Computed values

## ordered Al0.75In0.25P in No. 215, uniaxial strain ∥ [001]: -0.5%
B3LYP results
theoretical direct band gap: 3.001 eV

## AlB3N4 in No. 44
PBE+D2 results
theoretical direct band gap: 2.772 eV

## YOI (yttrium oxyiodide) in No. 129, cell parameters taken from BiOI
GGA-PBE results
theoretical direct band gap: 3.610 eV

## ZnS (zinc sulfide), isolated sheet
LAK results
theoretical direct band gap: 3.305 eV